We ran DFT-PBEsol on a nanosheet of TiCrBr3Cl3 and found that its highest spin moment of any atom is 2.868 μ_B. When a neutral H interstitial (H_i) in α-VSO5 (28-atom supercell) is calculated with DFT-r2SCAN (remark: doubtful: two programs disagree under PBEsol), the highest spin moment of any atom is 1.806 μ_B. When Ge incorporated on the In sublattice (Ge_In) in cubic cesium silver indium chloride (substituted fraction x = 1/4) is calculated with mBJ, the highest spin moment of any atom is 0.288 μ_B. We ran DFT-HSE06 on Tl2VCS (P-6m2) and found that its highest spin moment of any atom is 1.187 μ_B. When HfWTi2O8 (Cmm2) is calculated with HSE03, the highest spin moment of any atom is 0.473 μ_B. When MnZrO3 (R-3) is calculated with optB86b-vdW, the highest spin moment of any atom is 4.380 μ_B. We ran DFT-PBE on N incorporated on the O sublattice (N_O) (4-fold site) in monoclinic yttrium niobate (x_N = 6.25%) (remark: doubtful) and found that its highest spin moment of any atom is 0.454 μ_B. When a (11-20)-oriented surface of FePd (iron palladium) (R-3m) (4.0 Å thick layer) is calculated with DFT-PBEsol (remark: doubtful: differences from other cells or methods may come from unequal k-meshes, smearings or other settings), the highest spin moment of any atom is 2.965 μ_B.